Simulation summary

* MgLa2Zn4Si3 (C222), Al substituting for Zn (site 1 of 3), 1 in 12: r2SCAN near-Fermi-level density of states (DOS, window half-width ≈ 0.4 eV) 0.344 states/eV per atom
* Ru5Mo2W (Fmm2): MS2 near-Fermi-level density of states (DOS, window half-width ≈ 0.4 eV) 0.830 states/eV per atom
* Al19MgMo4 (C2), far configuration: LDA near-Fermi-level density of states (DOS, window half-width ≈ 0.4 eV) 0.237 states/eV per atom
* Co2Ni3Al5 (P4/mmm), neutral Ni vacancy (site 2 of 2), 40-atom cell: LDA near-Fermi-level density of states (DOS, window half-width ≈ 0.4 eV) 0.499 states/eV per atom
* copper germanide (P63/mmc): r2SCAN (remark: doubtful) near-Fermi-level density of states (DOS, window half-width ≈ 0.4 eV) 0.259 states/eV per atom
* NiAs-type titanium monosulfide, point defect Se_S, 4.17% Se doping: HSE12 near-Fermi-level density of states (DOS, window half-width ≈ 0.4 eV) 0.315 states/eV per atom
* FeNb2B2 (P4/mbm): HSE06 near-Fermi-level density of states (DOS, window half-width ≈ 0.4 eV) 0.239 states/eV per atom, spin polarisation of the electronic states near the Fermi level -8.55 %, largest on-site spin moment 2.874 μ_B
* Ti2GeN (R-3m): r²SCAN+SOC near-Fermi-level density of states (DOS, window half-width ≈ 0.4 eV) 0.649 states/eV per atom
* epsilon-dititanium nitride, point defect Ta_Ti, substitution level 1/16: HSE06 near-Fermi-level density of states (DOS, window half-width ≈ 0.4 eV) 0.341 states/eV per atom
* MnNb3Se6 (P6322), point defect I_Se, substitution level 1/24: r²SCAN+rVV10 near-Fermi-level density of states (DOS, window half-width ≈ 0.4 eV) 0.335 states/eV per atom, spin polarisation of the electronic states near the Fermi level 37.25 %, cell spin magnetic moment 18.1 μ_B, largest on-site spin moment 4.345 μ_B
* rutile-type tungsten dioxide, point defect S_O, 25% S doping: HSEsol near-Fermi-level density of states (DOS, window half-width ≈ 0.4 eV) 0.212 states/eV per atom
* Pd3InSn2 (C2/m), Cd substituting for In, 1 in 6: PBEsol near-Fermi-level density of states (DOS, window half-width ≈ 0.4 eV) 0.432 states/eV per atom
* beta-PbLi (Pm-3m): PBEsol near-Fermi-level density of states (DOS, window half-width ≈ 0.4 eV) 0.328 states/eV per atom
* Cu2Ti (Cmcm): r2SCAN near-Fermi-level density of states (DOS, window half-width ≈ 0.4 eV) 0.534 states/eV per atom
* YRu2CP (Cmcm): LDA near-Fermi-level density of states (DOS, window half-width ≈ 0.4 eV) 0.374 states/eV per atom
* TaSi4C5 (P3m1), point defect Bi_Ta, substitution level 1/4: SCAN near-Fermi-level density of states (DOS, window half-width ≈ 0.4 eV) 0.163 states/eV per atom
* YCu3O4 (Pm-3n), neutral O interstitial, 32-atom cell: MS0 near-Fermi-level density of states (DOS, window half-width ≈ 0.4 eV) 0.372 states/eV per atom
* Ni3CoTi4 (Amm2): HSE06 near-Fermi-level density of states (DOS, window half-width ≈ 0.4 eV) 0.459 states/eV per atom
* InTi3 (Fm-3m): r2SCAN near-Fermi-level density of states (DOS, window half-width ≈ 0.4 eV) 0.870 states/eV per atom, spin polarisation of the electronic states near the Fermi level -22.17 %, largest on-site spin moment 1.603 μ_B
* AuPtTi6 (Pm-3), point defect Zn_Au, substitution level 1/4: r²SCAN+SOC near-Fermi-level density of states (DOS, window half-width ≈ 0.4 eV) 1.095 states/eV per atom
* Pt3Nb2S8Se2 (P-3m1), point defect Bi_Se, substitution level 1/6: r²SCAN+D3(BJ) near-Fermi-level density of states (DOS, window half-width ≈ 0.4 eV) 0.334 states/eV per atom
* MgAg2Sn (P4/mmm), In substituting for Sn, 1 in 8: vdW-DF near-Fermi-level density of states (DOS, window half-width ≈ 0.4 eV) 0.296 states/eV per atom
* In2Ce3LaGe4 (Amm2): PBEsol near-Fermi-level density of states (DOS, window half-width ≈ 0.4 eV) 2.712 states/eV per atom, spin polarisation of the electronic states near the Fermi level 44.45 %, modulus of rigidity (Hill average) 41.60 GPa, VRH Young's modulus 104.2 GPa, highest Γ-point phonon frequency of the simulation cell 214.9 1/cm, largest on-site spin moment 0.555 μ_B
* Pd5ZrAs (P4/mmm), neutral point defect V_As, supercell of 28 atoms: r2SCAN near-Fermi-level density of states (DOS, window half-width ≈ 0.4 eV) 0.249 states/eV per atom
* Mg4Ca3Ge4 (C2/m): LDA near-Fermi-level density of states (DOS, window half-width ≈ 0.4 eV) 0.186 states/eV per atom
* SnGa2Sr5 (Fmmm): r2SCAN near-Fermi-level density of states (DOS, window half-width ≈ 0.4 eV) 0.748 states/eV per atom
* Cu5AgP (P4/mmm), neutral point defect V_Cu (11-fold site), supercell of 28 atoms: HSE06 near-Fermi-level density of states (DOS, window half-width ≈ 0.4 eV) 0.254 states/eV per atom
* Co3Cu (P3m1), Zn substituting for Cu (site 3 of 3), 11.1% Zn: BEEF-vdW near-Fermi-level density of states (DOS, window half-width ≈ 0.4 eV) 0.869 states/eV per atom, spin polarisation of the electronic states near the Fermi level -62.71 %, cell spin magnetic moment 43.19 μ_B, largest on-site spin moment 1.648 μ_B
* Sc8GeAs5 (I-4), neutral point defect V_Sc (site 2 of 2), supercell of 28 atoms: LDA near-Fermi-level density of states (DOS, window half-width ≈ 0.4 eV) 0.769 states/eV per atom
* W2Nb2S7Se (P1), neutral point defect Se_W (next to 5 S and 1 Se), supercell of 24 atoms: LDA near-Fermi-level density of states (DOS, window half-width ≈ 0.4 eV) 0.367 states/eV per atom
* ordered Hf0.5Ti1.5Al (P-3m1), point defect Ga_Al, substitution level 1/12: r2SCAN near-Fermi-level density of states (DOS, window half-width ≈ 0.4 eV) 0.925 states/eV per atom
* W2NbTaC3 (R3m), neutral point defect W_Nb, supercell of 28 atoms: BEEF-vdW near-Fermi-level density of states (DOS, window half-width ≈ 0.4 eV) 0.464 states/eV per atom